Calculated properties

Compound & Space group & System & Method & Remark & Result \\
\hline
CH3Br adsorbed on Si-terminated hexagonal MoSi2(10-11) & - & - & detailed balance with unit sticking on r²SCAN+rVV10//rev-vdW-DF2 & the same calculation in rev-vdW-DF2 missed its lab check on binding energies & base-10 logarithm of the desorption rate constant in s⁻¹ at 200 °C 10.6; base-10 logarithm of the desorption rate constant in s⁻¹ at 300 °C 11.2; base-10 logarithm of the desorption rate constant in s⁻¹ at 400 °C 11.6 \\
clean NiAl(110) slab & - & surface Al atom (bonded to 6 Ni and 2 Al, and to F of the adsorbate; 0.2 Å above the adsorbate-free surface's top heavy atom; one of 2 alike) beside intact adsorbed TaF5, coverage 1.08 per nm² & PBEsol ΔSCF on r²SCAN+rVV10 geometries & its lab check passed, but had no case like this & Al 2p3/2 chemical shift referenced to the substrate's own Al 2p3/2 line 0.50 eV \\
a Si dangling bond (backed by three N) near the interface of Si3N4 on the polar faces of Al0.25Ga0.75N & - & 1.0 Å into the amorphous Si3N4 from interface 2, the N face, (000-1), of Al0.25Ga0.75N against Si3N4, total charge 0, reaction: Si• + H2O → Si-OH + H & LC-ωPBE & one path at one site in one model; the released atom ends up bonded, not free; not checked against measurements & activation energy of the forward reaction 1.30 eV; barrier height for the reverse reaction 0.88 eV; energy of reaction (final minus initial state) 0.42 eV \\
the gas-phase dissociative electron attachment e⁻ + MoF3Cl3 → MoF3Cl2 + Cl⁻ & - & - & r²SCAN-D4//ωB97X-D3(BJ) & not checked against measurements & reaction threshold energy from thermochemistry at 0 K -1.49 eV \\
amorphous SiO2 with 4.1 OH per nm², carrying the product of O-H* + Mo(C6H6)2 → O-Mo(C6H6)(C6H6·H)* & - & reaction Mo(C6H6)(C6H6·H)* + H2 → MoH(C6H6)* + C6H6·H2, 1.45 nm² cell & HSE06-D3(BJ)//r²SCAN+rVV10 & not checked against measurements; a lower path may exist; one patch of a glass that a learned potential made; the precursor's own reaction is doubtful; the saddle covers only part of the step; the slab has a lower form & reaction barrier from the adsorbed state 0.91 eV; apparent activation energy relative to the separated reactants 0.80 eV \\
iridium & - & r2SCAN structure & LAK & - & ⟨v$_F$⟩ 8.95 ×10⁵ m/s \\
gas-phase electron-impact dissociative ionization AlCl(AsH$_3$) + e⁻ → AsH$_3$⁺ + AlCl + 2e⁻ & - & - & CCSD(T)//ωB97X-D3(BJ) & not checked against measurements & reaction threshold energy from thermochemistry at 0 K 9.73 eV \\
MoO$_2$Cl$_2$ + clean bixbyite In$_2$O$_3$(111) system & - & coverage 0.56 per nm², intact & RPBE-D3//r²SCAN+rVV10 & not checked against measurements; at best metastable, as a reacted form is lower in r2SCAN+rVV10 & E$_{ad}$ (negative values indicate attraction to the surface) -1.42 eV \\
Si0.5Ge0.5(100)-(2×1), with one Cl on each dimer atom & - & etch step (*Ge)2SiCl2 + HCl(g) → (*Ge)SiCl3 + *GeH (HCl breaking the Si-Ge back bond; once the site has reacted with 1 Cl2), at the Si that starts bonded to Cl at 2.03, Cl at 2.09, Ge at 2.37 and Ge at 2.43 Å, whose 2.37 Å bond breaks, 1.22 nm² cell & HSE06-D3(BJ)//r²SCAN+rVV10 & includes the strain of a crowded layer; its k-points omit Γ, so the gap may be too wide; one random arrangement of the alloy; other bonds change too & calculated E$_{gap}$ (thin slab, incl. surface states, products adsorbed) 1.50 eV \\
amorphous In-Ga-Zn oxide (In:Ga:Zn = 5:1:3) & - & In atom (neighbours O at 2.06, 2.12, 2.21, 2.23, 2.28 and 2.57 Å; nearest metal In at 3.18 Å; 4.34 Å from the defect) at an O vacancy (charge +1; the missing O was bonded to 4 In; nearest metals In at 2.0 Å, In at 2.3 Å, In at 2.4 Å, In at 2.6 Å and In at 3.7 Å) & HSE06 on r²SCAN geometries & a learned potential made the glass; it may ionize in a larger cell; this form is never the stable one in HSE06 & s-like net spin within the atom's PAW radius 0.004 electrons; p-projected spin density integrated over the atomic PAW sphere 0.001 electrons; d contribution to the atomic spin moment inside the PAW sphere 0.000 electrons \\
zinc oxide & - & oxygen monovacancy paired with an oxygen monovacancy, charge +1, spin 1/2, about C1 symmetry, nucleus: Zn with 3 O at 1.94 to 1.95 Å, with the most spin & hybrid DFT (HSE06) & this charge is never the stable one & eQV_zz/h (⁶⁷Zn) 38.5 MHz; η$_{EFG}$ 0.09; atomic spin population (Voronoi partitioning) 0.189 electrons; spin-up minus spin-down s occupation in the atom's PAW sphere 0.024 electrons; p-projected spin magnetization within the atom's PAW sphere 0.031 electrons; integrated d spin density inside the atomic PAW sphere 0.005 electrons \\
Li & Im-3m & - & PBEsol + Boltzmann transport with electron-phonon scattering & - & ρ$_{ph}$(295 K) 11.0 uOhm cm; phonon-limited electron mean free path at 295 K, calculated as ρλ divided by the phonon-limited resistivity 8.57 nm \\
Si dangling bond (O_3≡Si•) near the nitrided SiO$_2$/Si(001) interface & - & 5.9 Å into the amorphous SiO2 from interface 1 & hybrid DFT (HSE06) & one site in one model & net spin polarization N↑ − N↓ in charge state -1 0.00 μ_B; shortest interatomic distance from the Si atom to a bonded neighbour, O, charge state -1 1.734 angstrom; IAO partial charge on Si (charge state -1) 0.82 e \\
CH$_3$N(C)CH$_2$* dissociation to CH$_3$N(C)CH* + H* at the (0001) surface of ruthenium & - & - & r²SCAN+rVV10//rev-vdW-DF2 & not checked against measurements & reaction energy at infinite separation of the adsorbed species -0.11 eV \\
zinc-blende InP & F-43m & Ir on In's site, net spin 2 μB at charge 0 and 3 μB at charge -1 & hybrid DFT (HSE06) & the spin is unsure; such energies were too low in their lab check & vertical luminescence energy for conduction-band electron capture, initial defect charge 0 0.15 eV; vertical optical ionization energy, electron to the conduction band, initial charge state -1 0.49 eV; vertical emission energy for radiative capture of a hole by the defect in charge state -1 0.86 eV; E$_{opt}$ (vertical), hole photoionization to the valence band from charge 0 1.20 eV \\
In-Ga-Zn oxide (amorphous, 2:2:1 metal atomic ratio) & - & O atom (bonded to 3 Ga at 1.87 to 1.93 Å), defect-free, quenched sample 8 & HSE06 on r²SCAN geometries & such values missed their lab check; a learned potential made the glass & ¹⁷O quadrupole coupling constant (C_Q) 6.19 MHz \\
In-Ga-Zn oxide (amorphous, 1:1:4 metal atomic ratio) & - & O atom (bonded to 1 In, 1 Ga and 2 Zn; 3.61 Å from the defect) at interstitial H (charge -1; as H on metal; nearest metals Zn at 1.6 Å, Zn at 1.7 Å, Zn at 2.9 Å, Ga at 3.2 Å and In at 3.5 Å) & DFT (r2SCAN) & not checked against measurements; a learned potential made the glass; usually not the lowest form at this charge; includes a lasting rearrangement of the glass; without the cell's charged background, about 0.2 eV higher per unit of positive charge; with the core hole its sign may differ & initial-state oxygen 1s core-electron binding energy minus its mean value in the film without defects -0.08 eV; O 1s binding energy shift without final-state effects, relative to the same atom in the absence of the defect 0.09 eV \\
two-atom system of uncharged Ne and K in free space & - & lowest electronic state found, relative to the separate atoms & scalar-relativistic MP2 & not checked against measurements & V(r = 0.9 Å) 70.41 eV; V(r = 1 Å) 49.49 eV; V(r = 1.1 Å) 35.75 eV; V(r = 1.2 Å) 25.69 eV; V(r = 1.3 Å) 18.07 eV; V(r = 1.4 Å) 12.46 eV \\
amorphous WO3 with 4.1 OH per nm² (a model of tungsten's native oxide) & - & reaction C2H3O2* + H2O → AcOH + OH* at a full inhibitor layer of acetic acid (bound by AcOH + OH* → C2H3O2* + H2O; 3.4 per nm²), 1.46 nm² cell & r²SCAN+rVV10 & one patch of a glass that a learned potential made & d$_{TS}$(H–O) of the bond formed in the reaction 1.40 angstrom; d$_{TS}$(O–W) of the bond formed in the reaction 2.05 angstrom; O–H separation at the saddle point for the bond that breaks 1.05 angstrom; O–W separation at the saddle point for the bond that breaks 2.66 angstrom; lower bound on the magnitude of the imaginary vibrational frequency at the transition state 196 1/cm; zero-point energy difference between the transition state and the separated reactants 0.08 eV \\
Zr-substituted perovskite SrTiO$_3$ (1 Zr on Ti sites per 4 formula units) & - & (111) film clamped to the lattice of SrRuO3, space group P1, pseudocubic axes a ≤ b ≤ c, single domain at 0 K and fixed strain & DFT-PBEsol & the same calculation in r2SCAN+rVV10 missed its lab check; functionals disagree over twofold along one direction; for one orientation of the dopants; the cell is polar, so this may be a frozen ferroelectric's response; omits the quantum motion that keeps real SrTiO3 non-polar & minimum eigenvalue of the total (electronic + ionic) dielectric tensor 52.1; intermediate principal static relative permittivity 148; static relative permittivity ε$_r$ (maximum principal value) 160 \\
W(110) (clean surface) & - & (cyclopentadienyl)tris(dimethylamido)hafnium adsorbed on a full inhibitor layer of butylamine (bound by BuNH2 → C4H10N* + ½ H2; 6.1 per nm²), 1.48 nm² cell & transition-state theory on optB88-vdW//r²SCAN+rVV10 & not checked against measurements; with estimated vibrations & log10 of the rate coefficient for molecular desorption in s⁻¹ at 150 °C 10.8; log10 of the rate coefficient for molecular desorption in s⁻¹ at 250 °C 12.4 \\
isolated Cu adatom at an Ta-alloyed B-type step edge on Cu(111) (Ta in alternate edge sites) & - & - & DFT-PBEsol & the adatom is metastable, as it's lower once it enters or rearranges the surface; the added element's arrangement is assumed & energy change for attachment to the step from the lower terrace, relative to the terrace site -0.927 eV \\
substitutional W on the Mo site next to S vacancy in freestanding 2H-MoS$_2$ monolayer & - & - & r²SCAN+rVV10 with spin–orbit coupling & such values missed their lab check & (0/-1) defect level above the top of the valence band 1.55 eV; (0/-1) defect level below the bottom of the conduction band 0.18 eV; ε(0/-1) vs. vacuum -4.58 eV \\
breakup of an adsorbed I2 molecule into 2 surface-bound iodine atoms on the Si-terminated (011) face of PtSi (unit cell edges b < a < c) & - & - & harmonic transition-state theory on r²SCAN+rVV10//rev-vdW-DF2 & the same calculation in rev-vdW-DF2 missed its lab check on barriers; no saddle, as the path falls straight to the products; a reactant or product has no intact minimum & log10 of the reverse reaction rate per site in s⁻¹ at unit coverages and 300 °C 4.5 \\